Simulation summary

- α-Al2O3 (R-3c), C on Al's site, charge -1, no free-carrier scattering, 1e20 defects/cm³: HSE06 (partly with r²SCAN force constants) + T-matrix and Boltzmann transport (remark: the same calculation in r2SCAN missed its lab check on dopants that give free carriers; the defect's scattering is probably a little low) mean phonon-defect scattering rate from the force-constant change alone (2 THz) 1.1 ns⁻¹, mean phonon-defect scattering rate from the force-constant change alone (3 THz) 6.4 ns⁻¹, mean phonon-defect scattering rate from the force-constant change alone (4 THz) 32 ns⁻¹, mean phonon-defect scattering rate from the force-constant change alone (6 THz) 220 ns⁻¹, mean phonon-defect scattering rate from the force-constant change alone (8 THz) 170 ns⁻¹, mean phonon-defect scattering rate from the force-constant change alone (12 THz) 200 ns⁻¹
- elementary step CH3OH* → CH3O* + H* on CO-covered Ru(0001) with 9.8 preadsorbed CO per nm², 1.02 nm² cell: RPBE//rev-vdW-DF2 (remark: the barrier may be too high, as the path starts above the reactants' lowest state) activation barrier from the adsorbed reactant 1.12 eV, reverse activation barrier from the separately adsorbed products 1.29 eV, energy of the transition state less that on the clean surface, both relative to the gas 0.48 eV
- Si monovacancy near the interface between HfSiO4 and Si(001), 8.6 Å into the Si from interface 1, the upper (001) face of Si against HfSiO4, at a site bonded to 4 Si: r2SCAN meta-GGA (remark: one site in one model; one charge is only metastable; a nearby site is lower; a lower state of another sort isn't counted; the same calculation in HSE06 missed its lab check) transition level above valence band of Si (+2/+1) -0.40 eV
- gallium nitride, sulfur-on-nitrogen substitution neighboring a vacancy on the nitrogen sublattice, charge +1, spin 1/2, about C1 symmetry, nucleus: Ga with 4 N at 1.94 to 1.95 Å, 5.46 Å from the atom with the most spin: DD-PBE0 on HSE06 geometries (remark: the isotropic part lacks core polarization) isotropic ⁶⁹Ga hyperfine coupling a 48.3 MHz, axial ⁶⁹Ga hyperfine coupling b (A∥ = a + 2b) 2.02 MHz
- bare Si(111), with adatoms and rest atoms (2×2), C atom (bonded to 2 H, O and C) of intact adsorbed EtOH, coverage 0.65 per nm²: r²SCAN ΔSCF on r²SCAN+rVV10 geometries (remark: the real surface's full reconstruction is left out; less sure, as electrons probably drifted into a level that the hole pulls down) core-level C 1s binding energy (from the vacuum level of the adsorbate-free surface, calibrated to one measured line) 292.51 eV
- α-cristobalite SiO2(101) with 4.9 single silanols per nm², O atom (in C9H17N2O3Ti; bonded to O and C; accepting an H bond from O) of the adsorbed product of the step O-Ti(C5H5)(NMe2)2* + O3 → O-Ti(NMe2)2(C5H5O3)* (earlier: TiCp(NMe2)3 binds at O-H and loses NMe2 as HNMe2), coverage 0.61 per nm²: HSE06 ΔSCF on r²SCAN+rVV10 geometries (remark: its lab check passed, but had no case like this; the product may have lower forms; less sure, as electrons probably drifted into a level that the hole pulls down) core-level O 1s binding energy (from the vacuum level of the adsorbate-free surface, calibrated to one measured line) 539.73 eV, core-level O 1s binding-energy shift (relative to the substrate's own line) 1.78 eV
- a-In-Zn-O (cation ratio In:Zn = 1:2), In atom (bonded to 5 O; 2.88 Å from the defect) at interstitial H (charge -1; as a hydroxyl; nearest metals Zn at 2.5 Å, Zn at 2.5 Å, In at 2.7 Å, In at 2.9 Å and Zn at 3.0 Å): LAK on r²SCAN geometries (remark: such values missed their lab check, which had only other elements; a learned potential made the glass; it may ionize in a larger cell; metals trap two of the electrons, and in HSE06 such forms are almost never as stable as charge +1; includes a lasting rearrangement of the glass) quadrupole coupling C_Q of ¹¹⁵In 110 MHz
- zinc-blende ZnS (F-43m), Hf on Zn's site: HSE06 hybrid DFT highest stable charge 2 e, lowest stable charge 0.00 e
- reaction Rh(C2H4)2(acac)* → Rh(C2H4)(acac)* + C2H4* on Rh(211) precovered with 7.9 O per nm², 1.78 nm² cell, acac: acetylacetonate: harmonic transition-state theory on r²SCAN+rVV10//rev-vdW-DF2 (remark: the same calculation in rev-vdW-DF2 missed its lab check on clean surfaces' barriers; the surface itself rearranges; DFT didn't follow the whole path; the slab's lower magnetic state isn't used; may be too fast, as any rise to the separated fragments isn't counted) log10 of the forward rate constant in s⁻¹ (200 °C) 3.6, log10 of the forward rate constant in s⁻¹ (300 °C) 5.2, log10 of the forward rate constant in s⁻¹ (400 °C) 6.4
- InAlP2 (space group P-4m2) with 12.5% of the Al atoms replaced by C (1.4×10²¹ cm⁻³), ordered alloy, periodic array of neutral dopants, at the undoped r2SCAN lattice, site symmetry m, no spin-orbit coupling: r2SCAN meta-GGA (remark: not checked against measurements; another form is close in energy, and other methods may prefer it; one dopant per cell can't show mixed charge states) number of free carriers per dopant in the host's bands 0.00
- monoclinic gallium oxide, cadmium-on-gallium substitution, in its lowest form at each charge: DD-r²SCAN (remark: not checked against measurements) transition level above valence band (0/-1) 1.61 eV, pressure coefficient of the transition level's height above the valence band (0/-1) 4 meV/GPa, pressure coefficient of the transition level's depth below the conduction band (0/-1) 41 meV/GPa
- interstitial Ni in amorphous MgAl2O4, charge 0, mean over cells' lowest sites: DD-PBE0 on r²SCAN geometries (remark: not checked against measurements; a learned potential made the glass; an electronic state is unsure) solution energy (against a free Ni atom) -0.76 eV
- the reaction SiH3Cl* → SiH2Cl* + H* on Si-terminated Mo3Si(110) precovered with 8.9 Si per nm², 1.35 nm² cell: RPBE//rev-vdW-DF2 (remark: the reactant is unbound in this method, so this means little) activation barrier from the adsorbed reactant 0.42 eV
- gaseous GaMeBr2, name: dibromo(methyl)gallium: G0W0@ωB97X-D3(BJ)//ωB97X-D3(BJ) (remark: not checked against measurements) binding energy of occupied level 8 (counted from the highest, with levels of like energy grouped) 22.9 eV, binding energy of occupied level 9 (counted from the highest, with levels of like energy grouped) 23.7 eV, binding energy of occupied level 10 (counted from the highest, with levels of like energy grouped) 24.2 eV, binding energy of occupied level 11 (counted from the highest, with levels of like energy grouped) 27.3 eV, binding energy of occupied level 12 (counted from the highest, with levels of like energy grouped) 27.3 eV
- CH3CH2CH2C* → CH3CH2CHC* + H* step on a η2-CuAl(001) slab with Al/Cu termination, Miller indices referred to axes b < c < a: optB88-vdW//rev-vdW-DF2 (remark: not checked against measurements) reaction energy (each species adsorbed separately) 0.47 eV
- non-crystalline HfO2 carrying 6.7 OH per nm² of surface, surface O atom (bonded to H and Hf, and to Ti of the adsorbate; 0.3 Å below the adsorbate-free surface's top heavy atom) beside intact adsorbed Ti(OMe)4, coverage 0.84 per nm²: r²SCAN+rVV10 (remark: one small patch, and a learned potential made the glass; a bond of the surface opens) bond length O-H 0.97 Å, bond length O-Hf 2.18 Å, bond length O-Ti (to the adsorbate) 2.02 Å